Calculated properties

Formula; Space group; Functional; Remark; Energy of mixing from YSc3O6 and YLu3O6 in the R3 structure [meV/atom]
YLuSc₂O₆ (yttrium lutetium scandium oxide); R3, rhombohedral; LAK; doubtful: it includes the strain energy of another functional's geometry; 10.53